Computed values

formula	space group	case	method	remark	result
Ru₂PtNiAl₄	P4/mmm	nickel-site copper, 1 in 4	r²SCAN-L	doubtful: it includes the strain energy of another functional's geometry	substitution energy 0.7 eV
stannite CuZn₂InS₄	-	(100) face, 10.8 Å film	HISS	-	calculated band gap 2.9 eV
Cu₄MoWSe₈	I4̄m2	-	r²SCAN+rVV10	-	energy of mixing from Cu2MoSe4 and Cu2WSe4 in the P-42m structure 0.076 meV/atom
Y₆BiSe₅	C2/m	(010) face, 6.1 Å film	HISS	-	density of states within about 0.2 eV of the Fermi level 0.579 states/eV per atom
Ba₂Nb₂O₇	Cmc2₁	niobium-site zirconium (6-fold site), 1 in 8	HISS	doubtful	calculated widest gap near the Fermi level 2.709 eV
Mg₄CuO₅	I4/mmm	(110) face, 8.4 Å film	r2SCAN	-	work function 3.5 eV
MgRh2In	Fm-3m	(110) surface, 4.4 Å film	vdW-DF3-opt1	doubtful	density of states within about 0.2 eV of the Fermi level 1.228 states/eV per atom
BaCa₃Pd	P6₃/mmc	(101̄0) face, 7.0 Å film	r²SCAN+SOC	-	work function 2.6 eV
Ti₂WMoC₄	C2/m	-	PBEsol	-	lowest optical phonon at the zone centre (negative if imaginary) 133.9 cm⁻¹
RbTlLiMnH₆	P3m1	-	r2SCAN	-	bulk modulus 20 GPa
BiSO	I4/mmm	(100) face, 3.9 Å film	HSEsol+SOC	-	electron affinity 3.5 eV
CaPt2O4	P42/mmc	neutral N interstitial, 28-atom cell	r2SCAN	-	largest shift of a host atom 2.492 Å
V₃W₂Al	P4/mmm	neutral tungsten-on-aluminum antisite defect, 24-atom cell	revTPSS	-	density of states within about 0.4 eV of the Fermi level 0.831 states/eV per atom
beta-SeO₂	-	selenium-site silver (site 2 of 2), 1 in 8	r²SCAN+rVV10	-	substitution energy 2.9 eV
NbW₂Mo₂S₁₀	Cm	nanosheet, 2 layers	HSEsol	-	work function 6.1 eV
Ta₅NbC₆	P3̄m1	neutral carbon monovacancy (site 2 of 3), 48-atom cell, from the pure elements	r²SCAN+SOC	doubtful: it includes the strain energy of another functional's geometry	formation energy 0.8 eV
La₄Ag₂O	I4/mmm	neutral lanthanum-on-silver antisite defect, 35-atom cell, from the pure elements	PET-MAD-S 1.6 (machine-learned potential)	-	formation energy 1.3 eV
Ge₇Si₇C₂	P1	silicon-site tin (site 2 of 7), 1 in 14	MS2	doubtful: it includes the strain energy of another functional's geometry	substitution energy 0.8 eV
V₇Sn	I4/mmm	-	r2SCAN	-	volume 14 Å³ per atom
chalcopyrite CuGaS₂	I4̄2d	sulfur-site antimony, 1 in 16	LDA	doubtful	net spin moment of the cell 0.000 μB; largest spin moment on one atom 0.000 μB
Li₄CaSc₃	Cmmm	-	HSE06	-	bulk modulus 31 GPa
Li3NbO4	I-43m	Sn substituting for Nb, 1 in 4	LDA+U	-	net spin moment of the cell 1 μB; largest spin moment on one atom 0.188 μB
MnPdO₄	P2₁/c	palladium-site copper, 1 in 6	r²SCAN+rVV10	doubtful: the moment doesn't fit the electron count, so bands are partly filled on this k-mesh	net spin moment of the cell 2.796 μB; largest spin moment on one atom 2.486 μB
Ag₅SnSe₆	C2/m	(010) face, 11.6 Å film	HSE06	-	calculated band gap 0.0 eV
NbPt4Pd2	-	(110) film, about 11 Å thick (on the ordered crystal's own axes), with Au for the outermost Pd	PBEsol	-	mean distance to the nearest neighbour 2.668 Å; height between the outermost atoms 9.785 Å; distance from a replaced site to the nearest atom of the rest of the film 2.744 Å
In₈AlGaAs₁₀	Cm	-	MACE-MPA-0+D3(BJ) (machine-learned potential)	-	bulk modulus 60 GPa
PdAu₅In₂	Pbam	indium-site zinc, 6.25% Zn	r2SCAN	-	lattice constant a 6.061 Å; lattice constant b 12.02 Å; lattice constant c 3.925 Å; mean distance from the doped site to its 12 nearest neighbours 2.885 Å; change in volume per atom -0.488 %
TiSn₄S₉Se	Cm	nanosheet, 2 layers	PET-OMat-S+D3(BJ) (machine-learned potential)	-	cleavage energy 0.4 J/m²
RbScTe₂	P6₃/mmc	(112̄0) face, 6.4 Å film	r2SCAN	-	calculated smallest direct gap 1.108 eV
alpha-Ga4GeO8	C2/m	-	HSE06	-	calculated widest gap near the Fermi level 4.253 eV; calculated gap between filled and empty levels 4.253 eV
LuCo₃	C2/m	cobalt-site nickel (site 2 of 3), 1 in 27	PBEsol	-	density of states within about 0.4 eV of the Fermi level 1.285 states/eV per atom; spin polarisation near the Fermi level -54.47 %; net spin moment of the cell 30.5 μB; largest spin moment on one atom 1.477 μB
Ru5Al6	C2/m	neutral Al vacancy (6-fold site), 33-atom cell, Al-rich	r2SCAN	-	formation energy 4.1 eV